Computed values

| Compound | Space group | System | Method | Remark | Result |
|---|---|---|---|---|---|
| monoclinic C1 Ge10 Si5 | #6 | Al dopant on a Ge site (Al_Ge) (site 3 of 10), 1 of 20 replaced | HSE06 | - | density of states within about 0.4 eV of the Fermi energy 0.086 states/eV per atom |
| YPdZnGe2 | I-4m2 | Sb substituting for Ge, 1 in 10 | HSE12s | - | density of states within about 0.4 eV of the Fermi energy 0.176 states/eV per atom |
| Cu5Zn2Al | I4/mmm | (100) surface, 3.7 Å film | PBEsol | doubtful | density of states within about 0.2 eV of the Fermi energy 0.349 states/eV per atom |
| tetragonal Ni2 P2 U1(100) slab | #139 | 3.7 Å thick layer | PBEsol+SOC | - | magnetic moment 0.5 μB/atom |